DFT results

Crystal	Space group	Theory	Result
Cu6InB6Se6	P-1	r²SCAN	net spin moment 0.00 μ_B/atom
AuCl$_{3}$Cs$_{3}$Rb	Pm$\bar{3}$m, no. 221	r²SCAN	mean atomic volume 42.8 Å³/atom